First-principles data

When ordered W0.125Mo0.875N (space group P3m1) is calculated with MACE-MPA-0 (machine-learned potential), the Hill-averaged shear modulus GH is 196.5 GPa, the isotropic Young's modulus in the Voigt–Reuss–Hill (VRH) scheme is 500.7 GPa, the single-crystal elastic constant C11 is 554.7 GPa, the single-crystal elastic constant C12 is 187.2 GPa, the single-crystal elastic constant C13 is 274.0 GPa and the single-crystal elastic constant C33 is 854.9 GPa.